{"formula": "ligand-dissociation step Ir(CH3C(O)CC(CH3)O)* ⟶ Ir* + CH3C(O)CC(CH3)O* at the Ir(211) surface", "xc": "rev-vdW-DF2", "remark": "this method puts whole depositions too far uphill", "reaction energy (each species adsorbed separately) [eV]": -0.19}
{"formula": "a-SiO2 (4.1 OH/nm²)", "case": "reaction O-H* + MoO2Cl2 → O-MoO2Cl* + HCl at a full inhibitor layer of acetic acid (bound by AcOH + OH* → C2H3O2* + H2O; 3.4 per nm²), less one molecule per cell,, 1.45 nm² cell", "xc": "rev-vdW-DF2//r²SCAN+rVV10", "remark": "not checked against measurements; one patch of a glass that a learned potential made; the separated products may be too high; the slab has a lower form", "reaction energy (from the separated reactants to the separated products) [eV]": 0.13}
{"formula": "decomposition of P2* to 2 P* on Al-terminated Al3Ti(110)", "xc": "rev-vdW-DF2", "remark": "not checked against measurements", "reaction energy (each species adsorbed separately) [eV]": 0.19}
{"formula": "hydrogenated amorphous SiCN with 39 atomic percent hydrogen (simulated as Si36N22C28H54)", "case": "reaction Si-CH3 + CH3OH → Si-OCH3 + CH4 of one molecule with one Si-CH3 bond, at one 1.86 Å bond picked for a low transition state, with the attacked Si bonded to 2 N and 2 C, and the leaving C to 3 H and 1 Si at angles of 110°, 111° and 112° to the bond", "xc": "r²SCAN+rVV10", "remark": "this method missed its lab check on reaction energies; the glass is a bond-switching model", "reaction energy (from the free gas and the empty glass, with the by-product removed to the gas, negative if favourable) [eV]": -1.34}
{"formula": "reaction H2* → 2 H* on Si-terminated TiSi(210) (axes b < c < a)", "xc": "rev-vdW-DF2", "remark": "not checked against measurements", "reaction energy (each species adsorbed separately) [eV]": -0.11}
{"formula": "NH* → H* + N* on Mo(110)", "xc": "optB88-vdW//rev-vdW-DF2", "remark": "not checked against measurements", "reaction energy (each species adsorbed separately) [eV]": -0.20}
{"formula": "bare Ru(0001)", "case": "reaction HfCp(NMe2)3 → Hf(C5H5)(NMe2)2* + NMe2* (HfCp(NMe2)3 = (cyclopentadienyl)tris(dimethylamido)hafnium) at a full inhibitor layer of trimethoxy(propyl)silane (bound by Si(nPr)(OMe)3 → SiC6H15O3* + ½ H2; 1.9 per nm²), 1.57 nm² cell", "xc": "rev-vdW-DF2//r²SCAN+rVV10", "remark": "not checked against measurements; a product has no bond to the surface, and might desorb; the inhibitors move aside, over an unknown barrier", "reaction energy (from the separated reactants to the adsorbed products) [eV]": 1.52}
{"formula": "the reaction N(CH3)3* → CH3N(CH2)CH3* + H* on Al-terminated Al3Ta(110)", "xc": "RPBE//rev-vdW-DF2", "remark": "not checked against measurements", "reaction energy (each species adsorbed separately) [eV]": 0.43}
{"formula": "the reaction BN* → B* + N* on Si-terminated CoSi2(111)", "xc": "r²SCAN+rVV10//rev-vdW-DF2", "remark": "not checked against measurements; the surface itself rearranges", "reaction energy (each species adsorbed separately) [eV]": 1.42}
{"formula": "surface reaction Ti(NH)I3* + H* ⟶ Ti(NH)I2* + HI* on the N/Ti-terminated TiN(100) slab", "xc": "r²SCAN+rVV10//rev-vdW-DF2", "remark": "this method puts whole depositions too far uphill", "reaction energy (each species adsorbed separately) [eV]": 1.93}
{"formula": "W(110) with a terrace F density of 0.9 per nm²", "case": "etch step *WF2 + *F → WF3(g) (the W is an adatom, and takes F from the terrace), 1.13 nm² cell", "xc": "rev-vdW-DF2//r²SCAN+rVV10", "remark": "not checked against measurements; the open-shell product is less sure", "reaction energy (to the separated products) [eV]": 5.46, "desorption energy of the gaseous product [eV]": 5.41}
{"formula": "surface reaction MoOBr3(ads) → MoOBr2(ads) + Br(ads) on the Mo/N-terminated (001) plane of β-Mo2N", "xc": "RPBE//rev-vdW-DF2", "remark": "this method puts whole depositions too far uphill", "reaction energy (each species adsorbed separately) [eV]": 0.13}